DFT results

When rubidium hafnium chloride [P$\bar{3}$m1] is calculated with evGW0@r²SCAN, the calculated band gap is 7.40 eV.
When TaWAl2 [Pm] is calculated with hybrid DFT (HSE06), the calculated band gap is 0.00 eV.